First-principles data

compound	case	functional	remark	ionization energy of occupied level 11, counted from the highest, degenerate levels grouped [eV]	ionization energy of occupied level 12, counted from the highest, degenerate levels grouped [eV]	ionization energy of occupied level 13, counted from the highest, degenerate levels grouped [eV]
gaseous PH2(iPr)	name: isopropylphosphine	G0W0@ωB97X-D3(BJ)//ωB97X-D3(BJ)	not checked against measurements	20.8	22.5	25.2